We ran LAK on AsC₄Nb₂PTa₄ (space group Cm) and found that its density of states within about 0.4 eV of the Fermi level is 0.455 states/eV per atom. When a La(Y) center in rocksalt PY (1 in 16) is calculated with r2SCAN (remark: doubtful: the k-mesh, or the interpolation on it, may be too coarse), the density of states within about 0.4 eV of the Fermi level is 0.073 states/eV per atom. When a S(N) center (site 2 of 2) in CN₃Zr₄ (space group C2/m) (16.7% S) is calculated with r2SCAN (remark: doubtful: the average over energy may be far from the value at the Fermi level itself, and can even change the other way), the density of states within about 0.4 eV of the Fermi level is 0.273 states/eV per atom. When a neutral Nb(W) center in NbS₄W (space group P6̄m2) (24-atom cell) is calculated with vdW-DF-cx (remark: doubtful), the density of states within about 0.4 eV of the Fermi level is 0.478 states/eV per atom. When C₂Ge₂Si₁₁Sn (space group Cm) is calculated with optB88-vdW, the density of states within about 0.4 eV of the Fermi level is 0.157 states/eV per atom. When CHf₂Si (space group Imm2) is calculated with r2SCAN, the density of states within about 0.4 eV of the Fermi level is 0.628 states/eV per atom. We ran LDA on a neutral Co(Al) center in Al₂CoCu (space group P4/mmm) (32-atom cell) and found that its density of states within about 0.4 eV of the Fermi level is 0.524 states/eV per atom, its spin polarisation near the Fermi level is -7.38 % and its largest spin moment on one atom is 0.898 μB. We ran r2SCAN on fcc Cu and found that its density of states within about 0.4 eV of the Fermi level is 0.312 states/eV per atom. We ran PBE on a Ge(Si) center (site 4 of 4) in ordered Hf₀.₂₅Ti₀.₇₅Si (space group Pm) (6.25% Ge) and found that its density of states within about 0.4 eV of the Fermi level is 0.402 states/eV per atom. We ran PBE on a neutral Te vacancy in PdPtSTe (space group Pmm2) (32-atom cell) and found that its density of states within about 0.4 eV of the Fermi level is 0.319 states/eV per atom. When a neutral Vac(Ti) center in NTi (space group P6₃/mmc) (48-atom cell) is calculated with PBEsol, the density of states within about 0.4 eV of the Fermi level is 0.357 states/eV per atom. When a neutral Hᵢ center in ε-NTi₂ (space group P4₂/mnm) (24-atom cell) is calculated with vdW-DF, the density of states within about 0.4 eV of the Fermi level is 0.480 states/eV per atom. When IrPtSi₂ (space group Pmn2₁) is calculated with PBEsol, the density of states within about 0.4 eV of the Fermi level is 0.150 states/eV per atom. We ran r2SCAN on a Ge(Si) center (next to 2 Co, 2 Ni and 6 Si) in CoNi₃Si₈ (space group Cmmm) (12.5% Ge) and found that its density of states within about 0.4 eV of the Fermi level is 0.187 states/eV per atom. When a neutral Vac(Sb) center in As₂Ga₂InSb (space group P3m1) (24-atom cell) is calculated with LDA, the density of states within about 0.4 eV of the Fermi level is 0.122 states/eV per atom. We ran r2SCAN on S₄Ta₃ (space group C2/m) and found that its density of states within about 0.4 eV of the Fermi level is 0.400 states/eV per atom. When CoHfNiSi₂ (space group I4̄m2) is calculated with PBE, the density of states within about 0.4 eV of the Fermi level is 0.570 states/eV per atom, the spin polarisation near the Fermi level is 2.43 % and the largest spin moment on one atom is 0.525 μB. When a neutral Liᵢ center in Hf₂S₂SeTe (space group P3m1) (24-atom cell) is calculated with r²SCAN+D3(BJ), the density of states within about 0.4 eV of the Fermi level is 0.276 states/eV per atom. We ran PBE on a Ga(Pt) center in face-centered cubic Pt (1 in 27) (remark: doubtful) and found that its density of states within about 0.4 eV of the Fermi level is 1.359 states/eV per atom. When a neutral Ge-on-Si antisite (site 5 of 8) in GeSi8C3 (space group P3m1) (36-atom cell) is calculated with GFN1-xTB (tight binding), the density of states within about 0.4 eV of the Fermi level is 0.162 states/eV per atom. When MoSi2C3 (space group P3m1) is calculated with PBE, the density of states within about 0.4 eV of the Fermi level is 0.277 states/eV per atom. We ran PBEsol on C₂TaV (space group I4₁/amd) and found that its density of states within about 0.4 eV of the Fermi level is 0.504 states/eV per atom. We ran r2SCAN on Li₃Te₃Tl (space group Pm3̄m) (remark: doubtful) and found that its density of states within about 0.4 eV of the Fermi level is 0.329 states/eV per atom. When BaSrTiNbO6 (space group Pmmm) is calculated with vdW-DF, the density of states within about 0.4 eV of the Fermi level is 0.225 states/eV per atom.